Simulation summary

- tetragonal ZnAs2 (P4_32_12, #96), (100) surface plane, 8.0 Å thick film: PBEsol valence band maximum below the vacuum level 4.55 eV
- CaZnP (C2/m), (001) surface, 12.5 Å film: N12 valence band maximum below the vacuum level 2.69 eV
- monoclinic Bi2Ge2O7 (C2/m, #12), (110) surface plane, 5.7 Å thick film: LDA valence band maximum below the vacuum level 6.82 eV
- trigonal PbClI (P3m1, #156), isolated sheet, layer count 2: r²SCAN+rVV10 (remark: doubtful) valence band maximum below the vacuum level 6.83 eV
- monoclinic In3SbS6 (P2_1/m, #11), (010) surface plane, 3.8 Å thick film: r2SCAN valence band maximum below the vacuum level 6.33 eV
- SrIn2N2 (P63/mmc), (11-20) surface, 3.5 Å film: r2SCAN valence band maximum below the vacuum level 3.05 eV
- monoclinic Sb6STe8 (Cm, #8), isolated sheet, 1L: MS0 (remark: doubtful) valence band maximum below the vacuum level 5.21 eV
- Sn2PtS6 (C2/m), sheet, 1 layer: HSE06@PBE valence band maximum below the vacuum level 6.93 eV
- orthorhombic ZnP2 (Pna2_1, #33), (100) surface plane, 9.2 Å thick film: r2SCAN valence band maximum below the vacuum level 5.15 eV
- InSb2Se (P-1), (010) surface, 14.0 Å film: r2SCAN valence band maximum below the vacuum level 4.93 eV
- MgS2C2O6F6 (R-3), sheet, 2 layers: vdW-DF2 valence band maximum below the vacuum level 8.35 eV
- KGaSe2 (C2/c), (001) surface, 10.7 Å film: PBEsol valence band maximum below the vacuum level 5.38 eV